Simulation summary

At the PBEsol level, rhombohedral La₂FeZnO₆ (R3̄, #148) shows a volume of 11 Å^3/atom.

At the MACE-MPA-0 (machine-learned potential) level, orthorhombic Ti₃NiPd₂Ge₃ (Amm2, #38) (+3% uniaxial strain parallel to [100]) shows a lowest zone-center optical phonon frequency (negative if imaginary) of 83.38 cm^-1.

According to r²SCAN, orthorhombic GaAl₃As₃Sb (Pmm2, #25) has a unit-cell edge length a of 4.104 Å, a b of 4.105 Å, a cell length c of 11.59 Å, a theoretical density of 4.228 g/cc and a mean NN distance of 2.495 Å.

At the rVV10 level, tetragonal LaMnAs (P4/nmm, #129) shows a net spin moment of 0.4 μ_B/atom.

At the HSE06 level, InGa3P2Sb2 (C2) shows an average bond length from In to its 4 closest atoms of 2.669 Å and an average bond length from Ga to its 4 closest atoms of 2.523 Å.

According to HSE06, rhombohedral NaAlPb₂O₆ (R3, #146) has a calculated bandgap of 1.8 eV.

At the r²SCAN+D3(BJ) level, monoclinic ClF (P2₁/c, #14) (remark: doubtful) shows a volume of 18 Å^3/atom.

According to PBEsol, orthorhombic GaBNP (Pmc2₁, #26) has a volume of 12 Å^3/atom.

At the evGW0@r²SCAN level, trigonal Zn₂TiO₄ (P3̄m1, #164) shows a calculated bandgap of 5.0 eV. Experimentally, Zn2TiO4 (cubic inverse spinel, Fd-3m) has an optical gap of 3.56 eV (direct Tauc plot, phase assigned within multiphase powder, diffuse reflectance Tauc plot).

According to r²SCAN+D3(BJ), rhombohedral Ba₃Lu₄O₉ (R32, #155) has a one-third of the trace of the high-frequency dielectric tensor of 4.023, a directionally averaged long-wavelength refractive index of 2.006 and a ne − no of 0.043.

According to PBEsol, NiAs-type MgSe (P6₃/mmc, #194) has a calculated bandgap of 2.4 eV. As measured, MgSe (zinc blende, F-43m) has a band gap of 4.05 eV (300 K).

According to vdW-DF-cx, monoclinic Al₂S₃ (Cc, #9) (remark: doubtful: it includes the strain energy of another functional's geometry) has a ΔEf of -1.2 eV atom⁻¹. Measurements on Al2S3 (P61) find a formation enthalpy of -724 kJ/mol (single crystal, 298 K).

According to r²SCAN, monoclinic SrCa₅S₂Se₄ (C2/m, #12) has a theoretical density of 3.575 g/cc, a mean NN distance of 2.925 Å, a unit-cell edge length a of 7.241 Å, a b of 12.55 Å, a cell length c of 7.240 Å and an angle between the a and c axes of the conventional cell of 109.4 degrees.

At the PET-OMAD-S (machine-learned potential) level, BeAg2SnTe4 (I-42m) shows a lowest zone-center optical phonon frequency (negative if imaginary) of 41.63 cm^-1.

At the PET-OMat-S (machine-learned potential) level, tetragonal Pd₄PtAg₄ (I4/mmm, #139) shows a volume of 16 Å^3/atom.

According to DD-PBE0, ZnGaPO (Pca21) has a calculated direct gap Eg,dir of 1.998 eV.

At the PBEsol level, trigonal CaZn₂As₂ (P3̄m1, #164) (under biaxial strain of -1% in the (0001) plane) shows a harmonic average of the effective mass of holes over crystal directions of 0.147 m_e, a strain-induced change in total energy of 2.192 meV atom⁻¹ and a mean in-plane normal stress in the tension-positive convention of -1.628 GPa.

According to RPA@r²SCAN, cubic Rb₂PdH₆ (Fm3̄m, #225) has a ΔEf of -0.2 eV atom⁻¹.

At the r²SCAN level, triclinic In₅GaAs₃PSb₂ (P1, #1) (under biaxial strain of -1.2% in the (010) plane) shows a unit-cell edge length a of 6.077 Å, a b of 6.226 Å, a cell length c of 9.593 Å, a theoretical density of 5.512 g/cc, a mean NN distance of 2.575 Å and a distance from gallium to the closest atom in its first coordination shell of 2.415 Å.

At the PBEsol+SOC level, trigonal Ni₉InSb₂ (P3̄m1, #164) shows a calculated bandgap of 0.0 eV.

According to PET-OMAD-S (machine-learned potential), monoclinic BaZrS₃ (C2/m, #12) has a K0 of 41 GPa.

At the r²SCAN level, monoclinic Ag₃NbS₂TeSe (Cm, #8) (under biaxial strain of +1% in the (001) plane) shows a distance from Te to its farthest first-shell neighbor of 2.765 Å and a lattice strain Δd/d0 of the (001) planes of -0.404 %.

At the LDA level, ZrHf2SSe5 (P3m1) (at 0.5 GPa) shows a calculated bandgap of 0.4 eV.

At the HSE06 level, rhombohedral RbClF₂ (R3̄m, #166) shows a calculated bandgap of 5.3 eV.

According to SCAN+rVV10, cubic LiZrRuP (F4̄3m, #216) has a volume of 14 Å^3/atom.

At the WC level, rhombohedral SiGe (R3̄m, #166) shows a volume of 22 Å^3/atom.

According to r²SCAN, MoPd2Ir (Cmcm) has a volume of 15 Å^3/atom.

At the HSE06 level, monoclinic Sr₂Ta₂O₇ (C2/m, #12) (in the unit cell of Ca₂Ta₂O₇) shows a calculated direct gap Eg,dir of 6.197 eV. Experimentally, unstrained Sr2Ta2O7 (Cmcm) has a band gap of 4.5 eV.

At the HSE06 level, monoclinic HgN₆ (C2, #5) (in the unit cell of ZnN₆) (remark: doubtful: two programs disagree under PBEsol) shows a calculated bandgap of 3.3 eV.

According to rev-vdW-DF2, tetragonal Sc₂ZnIn (P4/mmm, #123) has a density of states N(E) averaged over approximately EF ± 0.4 eV of 0.711 states/eV per atom.

At the r²SCAN level, monoclinic VAl (P2₁/m, #11) shows an aggregate shear-wave velocity VS of 4.265 km s⁻¹ and a Debye temperature (elastic) of 585.3 K.

According to LAK, tetragonal Ir₁₀CoNi (I4/mmm, #139) has a net spin moment of 0.3 μ_B/atom.